According to rev-vdW-DF2, Mo(110) with adsorbed MoO2F2 has an adsorption-induced change in zero-point energy of 0 eV, a net Bader charge of the adsorbate of -1.96 e, a ΔΦ (after minus before adsorption) at one adsorbate per 1.12 nm² of 0.65 eV and an upper end of the adsorbate's harmonic vibrational spectrum of 614 1/cm.
According to rev-vdW-DF2, EtCpH adsorbed on Ir(211) (EtCpH: 1-ethylcyclopentadiene) has an adsorption-induced change in zero-point energy of 0.02 eV, a net Bader charge of the adsorbate of -0.04 e, a ΔΦ (after minus before adsorption) at one adsorbate per 1.09 nm² of -0.98 eV and an upper end of the adsorbate's harmonic vibrational spectrum of 3091 1/cm.
According to rev-vdW-DF2, ScI3 adsorbed on Al/Sc-terminated Al3Sc(111) has an adsorption-induced change in zero-point energy of 0.02 eV, a net Bader charge of the adsorbate of -0.44 e, a ΔΦ (after minus before adsorption) at one adsorbate per 1.16 nm² of 0.25 eV and an upper end of the adsorbate's harmonic vibrational spectrum of 223 1/cm.
According to rev-vdW-DF2, SiI2 adsorbed on Ni/Si-terminated NiSi(111) (remark: the surface itself rearranges; a bond is so stretched that an adsorbate may be little more than its pieces; some starts fell apart, so it may be short-lived) has an adsorption-induced change in zero-point energy of 0.03 eV, a net Bader charge of the adsorbate of -0.32 e, a ΔΦ (after minus before adsorption) at one adsorbate per 1.16 nm² of 0.05 eV and an upper end of the adsorbate's harmonic vibrational spectrum of 365 1/cm.
According to rev-vdW-DF2, MoOI adsorbed on Si-terminated Mo3Si(110) has an adsorption-induced change in zero-point energy of 0.03 eV, a net Bader charge of the adsorbate of -1.11 e, a ΔΦ (after minus before adsorption) at one adsorbate per 1.35 nm² of 0.05 eV and an upper end of the adsorbate's harmonic vibrational spectrum of 485 1/cm.
According to rev-vdW-DF2, Rh(111) with adsorbed CF3CHO has an adsorption-induced change in zero-point energy of 0.03 eV, a net Bader charge of the adsorbate of -0.59 e, a ΔΦ (after minus before adsorption) at one adsorbate per 1.01 nm² of 0.23 eV and an upper end of the adsorbate's harmonic vibrational spectrum of 2905 1/cm.
At the rev-vdW-DF2 level, Al(C2H5)Br2 adsorbate on Al-terminated γ-TiAl (110) shows an adsorption-induced change in zero-point energy of -0.01 eV, a net Bader charge of the adsorbate of -1.08 e, a ΔΦ (after minus before adsorption) at one adsorbate per 1.37 nm² of 0.38 eV and an upper end of the adsorbate's harmonic vibrational spectrum of 2963 1/cm.
According to rev-vdW-DF2, RuCp2 adsorbed on Ru(10-11) has an adsorption-induced change in zero-point energy of -0.07 eV, a net Bader charge of the adsorbate of -0.03 e, a ΔΦ (after minus before adsorption) at one adsorbate per 1.59 nm² of -1.24 eV and an upper end of the adsorbate's harmonic vibrational spectrum of 3153 1/cm.
According to rev-vdW-DF2, Al(CH3CH(CH2)CH3)2F adsorbed on Al-terminated Al3Ta(110) has an adsorption-induced change in zero-point energy of -0.02 eV, a net Bader charge of the adsorbate of -1.02 e, a ΔΦ (after minus before adsorption) at one adsorbate per 1.86 nm² of -0.22 eV and an upper end of the adsorbate's harmonic vibrational spectrum of 3001 1/cm.
At the rev-vdW-DF2 level, C2H2 adsorbed on Si-terminated PtSi(011) (axes b < a < c) shows an adsorption-induced change in zero-point energy of 0.1 eV, a net Bader charge of the adsorbate of -1.22 e, a ΔΦ (after minus before adsorption) at one adsorbate per 1.58 nm² of -0.32 eV and an upper end of the adsorbate's harmonic vibrational spectrum of 3036 1/cm.
At the rev-vdW-DF2 level, the CH3CN adsorbate on the Al/Co-terminated CoAl(110) facet shows an adsorption-induced change in zero-point energy of 0.04 eV, a net Bader charge of the adsorbate of -1.30 e, a ΔΦ (after minus before adsorption) at one adsorbate per 0.91 nm² of -0.50 eV and an upper end of the adsorbate's harmonic vibrational spectrum of 3018 1/cm.
According to rev-vdW-DF2, CpH adsorbed on Mo/N-terminated β-Mo2N(001) has an adsorption-induced change in zero-point energy of -0.02 eV, a net Bader charge of the adsorbate of -0.93 e, a ΔΦ (after minus before adsorption) at one adsorbate per 1.08 nm² of -0.28 eV and an upper end of the adsorbate's harmonic vibrational spectrum of 3056 1/cm.